Computed values

SiGeO4 (No. 4) / B1WC / computed min. direct gap 5.645 eV
CaIrAlO6 (P-31c), on the lattice of BaIrAlO6 / PBEsol0 (remark: doubtful) / computed min. direct gap 0.736 eV